At the r²SCAN level, Yb(SeO3)F [P-1] shows a size of the spin moment per ytterbium atom with spin-orbit interaction included of 0.87 μB.
According to r²SCAN, Ni2Pt3Ag [P-3m1, #164] has a size of the spin moment per nickel atom with spin-orbit interaction included of 1.04 μB, a size of the spin moment per platinum atom with spin-orbit interaction included of 0.18 μB and a total spin magnetization with SOC of 2.43 μB per formula unit.
At the r²SCAN level, FeInUS3 [Cmcm, #63] shows a size of the spin moment per iron atom with spin-orbit interaction included of 3.01 μB, a size of the spin moment per uranium atom with spin-orbit interaction included of 1.92 μB and a total spin magnetization with SOC of 1.10 μB per formula unit.
According to r²SCAN, Tl2Cu2CrSe4 [C2/m, #12] has a size of the spin moment per chromium atom with spin-orbit interaction included of 2.99 μB and a total spin magnetization with SOC of 2.81 μB per formula unit.